DFT results

compound & functional & remark & result \\
\hline
amorphous Sb20Ge14Se66 & r2SCAN with HSE06's shift & a learned potential made the glass; this method failed a lab check: Tauc gap, between like materials & theoretical Tauc gap 1.60 eV \\
a-SiBAlO$_x$N$_y$ (Si:B:Al = 80:12:8, O:N = 22:78) & r2SCAN with HSE06's shift & a learned potential made the glass & theoretical Tauc gap 4.54 eV; refractive index at 633 nm 1.944 \\
a-Si$_{0.67}$La$_{0.19}$Ti$_{0.14}$O$_{1.905}$ & r2SCAN with HSE06's shift & a learned potential made the glass & theoretical Tauc gap 4.66 eV; refractive index at 633 nm 1.682 \\
a-Ge$_5$Se$_{36}$Si$_{14}$Te$_{45}$ & r2SCAN with HSE06's shift & a learned potential made the glass; this method failed a lab check: Tauc gap, between like materials & theoretical Tauc gap 0.932 eV \\